Simulation summary

- ZB GaAs, osmium-for-gallium substitution, charge 0, spin 1/2, about C3v symmetry, nucleus: As with 1 Os at 2.40 Å and 3 Ga at 2.46 Å, 2.4 Å from the atom with the most spin: PBEsol on HSE06 geometries (remark: sensitive to the k-mesh) arsenic-75 quadrupolar coupling constant CQ -48.2 MHz, Voronoi spin population of the atom 0.081 electrons